Calculations on Sc5Re2C7 (space group Cmmm) with DFT (r2SCAN) (remark: metallic, and in good metals electrons carry most of the heat) yield a Pugh ratio (K/G) of 1.62, a longitudinal sound velocity v_L of 7.23 km/s, a shear-wave speed c_s of 4.21 km/s, an average sound speed v_avg of 4.67 km/s, a T_D of 604 K and a minimum lattice thermal conductivity of 1.6 W m⁻¹ K⁻¹.
With r2SCAN+rVV10, we obtain for Ag2HgSnTe4 (space group I-42m) a Pugh ratio (K/G) of 3.52, a longitudinal sound velocity v_L of 3.06 km/s, a shear-wave speed c_s of 1.39 km/s, an average sound speed v_avg of 1.57 km/s, a T_D of 145 K and a minimum lattice thermal conductivity of 0.31 W m⁻¹ K⁻¹.
With DFT (r2SCAN), we obtain for Sc2Mg2C (space group R-3m) (remark: metallic, and in good metals electrons carry most of the heat) a Pugh ratio (K/G) of 1.68, a longitudinal sound velocity v_L of 6.55 km/s, a shear-wave speed c_s of 3.77 km/s, an average sound speed v_avg of 4.19 km/s, a T_D of 459 K and a minimum lattice thermal conductivity of 1.1 W m⁻¹ K⁻¹.
Calculations on NdC6N9 (space group Cmcm) with DFT (r2SCAN) yield a Pugh ratio (K/G) of 2.09, a longitudinal sound velocity v_L of 4.67 km/s, a shear-wave speed c_s of 2.52 km/s, an average sound speed v_avg of 2.81 km/s, a T_D of 343 K and a minimum lattice thermal conductivity of 0.90 W m⁻¹ K⁻¹.
With DFT (r2SCAN), we obtain for ScNiAs (space group F-43m) a Pugh ratio (K/G) of 1.68, a longitudinal sound velocity v_L of 6.11 km/s, a shear-wave speed c_s of 3.52 km/s, an average sound speed v_avg of 3.91 km/s, a T_D of 460 K and a minimum lattice thermal conductivity of 1.1 W m⁻¹ K⁻¹.
With DFT (r2SCAN), we obtain for SrMg3Pt (space group P2_1/m) (remark: metallic, and in good metals electrons carry most of the heat) a Pugh ratio (K/G) of 3.00, a longitudinal sound velocity v_L of 3.39 km/s, a shear-wave speed c_s of 1.63 km/s, an average sound speed v_avg of 1.83 km/s, a T_D of 187 K and a minimum lattice thermal conductivity of 0.44 W m⁻¹ K⁻¹.
With DFT (r2SCAN), we obtain for beta-BaZn2As2 (space group I4/mmm) a Pugh ratio (K/G) of 1.98, a longitudinal sound velocity v_L of 3.90 km/s, a shear-wave speed c_s of 2.14 km/s, an average sound speed v_avg of 2.39 km/s, a T_D of 250 K and a minimum lattice thermal conductivity of 0.56 W m⁻¹ K⁻¹.
Calculations on KBaTaS4 (space group P2_1/m) with r2SCAN+rVV10 yield a Pugh ratio (K/G) of 2.24, a longitudinal sound velocity v_L of 2.88 km/s, a shear-wave speed c_s of 1.52 km/s, an average sound speed v_avg of 1.70 km/s, a T_D of 164 K and a minimum lattice thermal conductivity of 0.35 W m⁻¹ K⁻¹.
With DFT (r2SCAN), we obtain for La5Ag3 (space group P4/mmm) (remark: metallic, and in good metals electrons carry most of the heat) a Pugh ratio (K/G) of 1.94, a longitudinal sound velocity v_L of 3.06 km/s, a shear-wave speed c_s of 1.69 km/s, an average sound speed v_avg of 1.89 km/s, a T_D of 179 K and a minimum lattice thermal conductivity of 0.37 W m⁻¹ K⁻¹.
Calculations on Y4Sc3S8 (space group C2/m) with DFT (r2SCAN) (remark: metallic, and in good metals electrons carry most of the heat) yield a Pugh ratio (K/G) of 1.52, a longitudinal sound velocity v_L of 6.36 km/s, a shear-wave speed c_s of 3.76 km/s, an average sound speed v_avg of 4.17 km/s, a T_D of 451 K and a minimum lattice thermal conductivity of 1.0 W m⁻¹ K⁻¹.
With r2SCAN+U, we obtain for CoGaWO6 (space group P42nm) a Pugh ratio (K/G) of 2.00, a longitudinal sound velocity v_L of 7.30 km/s, a shear-wave speed c_s of 4.00 km/s, an average sound speed v_avg of 4.46 km/s, a T_D of 617 K and a minimum lattice thermal conductivity of 1.8 W m⁻¹ K⁻¹.
With DFT (r2SCAN), we obtain for AcRhH6 (space group R-3m) a Pugh ratio (K/G) of 1.55, a longitudinal sound velocity v_L of 4.18 km/s, a shear-wave speed c_s of 2.46 km/s, an average sound speed v_avg of 2.73 km/s, a T_D of 376 K and a minimum lattice thermal conductivity of 1.1 W m⁻¹ K⁻¹.
Calculations on baddeleyite (ZrO2) with DFT (r2SCAN) yield a Pugh ratio (K/G) of 2.07, a longitudinal sound velocity v_L of 7.34 km/s, a shear-wave speed c_s of 3.98 km/s, an average sound speed v_avg of 4.44 km/s, a T_D of 581 K and a minimum lattice thermal conductivity of 1.6 W m⁻¹ K⁻¹. In the lab, ZrO2 (phase not stated) shows a longitudinal speed of sound of 7020 m/s, or 7.02 km/s (ceramic, sample density 5.70 g/cm3) and a transverse speed of sound of 3660 m/s (ceramic, sample density 5.70 g/cm3).
With r2SCAN+rVV10, we obtain for α-AuSe (space group C2/m) (remark: metallic, and in good metals electrons carry most of the heat) a Pugh ratio (K/G) of 2.53, a longitudinal sound velocity v_L of 2.43 km/s, a shear-wave speed c_s of 1.23 km/s, an average sound speed v_avg of 1.38 km/s, a T_D of 144 K and a minimum lattice thermal conductivity of 0.33 W m⁻¹ K⁻¹.
Calculations on In2VTe4 (space group P-3m1) with r2SCAN+rVV10 yield a Pugh ratio (K/G) of 1.90, a longitudinal sound velocity v_L of 2.96 km/s, a shear-wave speed c_s of 1.64 km/s, an average sound speed v_avg of 1.83 km/s, a T_D of 170 K and a minimum lattice thermal conductivity of 0.34 W m⁻¹ K⁻¹.
With DFT (r2SCAN), we obtain for ordered Sr1.5Ca0.5Ge (space group Ibam) a Pugh ratio (K/G) of 1.66, a longitudinal sound velocity v_L of 3.51 km/s, a shear-wave speed c_s of 2.03 km/s, an average sound speed v_avg of 2.25 km/s, a T_D of 207 K and a minimum lattice thermal conductivity of 0.40 W m⁻¹ K⁻¹.
Calculations on Co3GaGe2 (space group P6/mmm) with DFT (r2SCAN) (remark: metallic, and in good metals electrons carry most of the heat) yield a Pugh ratio (K/G) of 1.62, a longitudinal sound velocity v_L of 5.80 km/s, a shear-wave speed c_s of 3.38 km/s, an average sound speed v_avg of 3.75 km/s, a T_D of 466 K and a minimum lattice thermal conductivity of 1.2 W m⁻¹ K⁻¹.
Calculations on K3Hg11 (space group Immm) with DFT (r2SCAN) (remark: metallic, and in good metals electrons carry most of the heat) yield a Pugh ratio (K/G) of 4.17, a longitudinal sound velocity v_L of 1.55 km/s, a shear-wave speed c_s of 0.66 km/s, an average sound speed v_avg of 0.75 km/s, a T_D of 72 K and a minimum lattice thermal conductivity of 0.17 W m⁻¹ K⁻¹.
With DFT (r2SCAN), we obtain for WRh6Sb (space group P4/mmm) (remark: metallic, and in good metals electrons carry most of the heat) a Pugh ratio (K/G) of 1.91, a longitudinal sound velocity v_L of 5.74 km/s, a shear-wave speed c_s of 3.19 km/s, an average sound speed v_avg of 3.55 km/s, a T_D of 432 K and a minimum lattice thermal conductivity of 1.1 W m⁻¹ K⁻¹.
With DFT (r2SCAN), we obtain for AgAs2 (space group P2_1/c) a Pugh ratio (K/G) of 2.52, a longitudinal sound velocity v_L of 3.72 km/s, a shear-wave speed c_s of 1.89 km/s, an average sound speed v_avg of 2.12 km/s, a T_D of 223 K and a minimum lattice thermal conductivity of 0.52 W m⁻¹ K⁻¹.
With DFT (r2SCAN), we obtain for ordered Hf0.25Ti0.75P (space group P3m1) (remark: metallic, and in good metals electrons carry most of the heat) a Pugh ratio (K/G) of 1.52, a longitudinal sound velocity v_L of 6.90 km/s, a shear-wave speed c_s of 4.08 km/s, an average sound speed v_avg of 4.52 km/s, a T_D of 533 K and a minimum lattice thermal conductivity of 1.3 W m⁻¹ K⁻¹.
With DFT (r2SCAN), we obtain for Na2U2O7 (space group C2/m) a Pugh ratio (K/G) of 1.85, a longitudinal sound velocity v_L of 4.32 km/s, a shear-wave speed c_s of 2.42 km/s, an average sound speed v_avg of 2.70 km/s, a T_D of 328 K and a minimum lattice thermal conductivity of 0.85 W m⁻¹ K⁻¹.
Calculations on Mg3IrCu2In3 (space group P-62m) with DFT (r2SCAN) (remark: metallic, and in good metals electrons carry most of the heat) yield a Pugh ratio (K/G) of 2.32, a longitudinal sound velocity v_L of 4.07 km/s, a shear-wave speed c_s of 2.13 km/s, an average sound speed v_avg of 2.38 km/s, a T_D of 271 K and a minimum lattice thermal conductivity of 0.68 W m⁻¹ K⁻¹.
With DFT (r2SCAN), we obtain for Y6SnP2Se3 (space group C2/m) (remark: metallic, and in good metals electrons carry most of the heat) a Pugh ratio (K/G) of 1.57, a longitudinal sound velocity v_L of 5.15 km/s, a shear-wave speed c_s of 3.02 km/s, an average sound speed v_avg of 3.35 km/s, a T_D of 342 K and a minimum lattice thermal conductivity of 0.73 W m⁻¹ K⁻¹.